Calculated properties

Ni₆PdMn [P6̄m2, No. 187] was studied in OFR2 (remark: doubtful: it includes the strain energy of another functional's geometry), where its ΔHf equals 0.0 eV/atom.